When the reaction Ru(CH2CHCHCH2)(PhEt)* + O* → Ru(CH2CHCCH2)(PhEt)* + OH* on Ru(10-15) precovered with 5.9 O per nm² (1.69 nm² cell, PhEt: ethylbenzene) is calculated with harmonic transition-state theory on RPBE//rev-vdW-DF2 (remark: the layer rearranges into a higher form than its reference, and a lower one may exist; the search may have missed a lower arrangement of the layer; may be too fast, as any rise to the separated fragments isn't counted), the log10 of the forward rate coefficient in s⁻¹ per surface site at 200 °C, for unit coverages of the reactants is -5.7, the log10 of the forward rate coefficient in s⁻¹ per surface site at 300 °C, for unit coverages of the reactants is -2.4 and the log10 of the forward rate coefficient in s⁻¹ per surface site at 400 °C, for unit coverages of the reactants is -0.1.
When (CH3)2NNH2(ad) → CH3N(CH2)NH2(ad) + H(ad) on EtCp/Ir(111) (EtCp precoverage 1.9 × 10¹⁴ cm⁻²) (simulation cell of 1.61 nm² in the surface plane) is calculated with harmonic transition-state theory on optB88-vdW//rev-vdW-DF2 (remark: the same calculation in rev-vdW-DF2 missed its lab check on clean surfaces' barriers; may be too fast, as any rise to the separated fragments isn't counted), the lg(k_fwd/s⁻¹) at 200 °C is 5.0, the lg(k_fwd/s⁻¹) at 300 °C is 6.4 and the lg(k_fwd/s⁻¹) at 400 °C is 7.3.
We ran harmonic transition-state theory on optB88-vdW//rev-vdW-DF2 on the reaction Rh(cyclo[CH2CH2CHCHCH2CHCHCH])(acac)* → Rh(acac)* + cyclo[CH2CH2CHCHCH2CHCHCH]* on Rh(100) (acac: acetylacetonate) (remark: the same calculation in rev-vdW-DF2 missed its lab check on barriers; only an estimate, as no saddle converged) and found that its lg(k_fwd/s⁻¹) at 200 °C is 2.3, its lg(k_fwd/s⁻¹) at 300 °C is 4.4, its lg(k_fwd/s⁻¹) at 400 °C is 5.8 and its common logarithm of the rate constant of the back reaction in s⁻¹ per site, at 300 °C and unit coverages is 0.7.
We ran harmonic transition-state theory on rev-vdW-DF2 on the reaction BH2OC(CH3)(CHC(CH3)(O))* → BHOC(CH3)(CHC(CH3)(O))* + H* on Mo(111) (remark: this method missed its lab check on barriers; a lower, chelated state may have been missed) and found that its lg(k_fwd/s⁻¹) at 200 °C is 13.0, its lg(k_fwd/s⁻¹) at 300 °C is 13.1 and its lg(k_fwd/s⁻¹) at 400 °C is 13.1.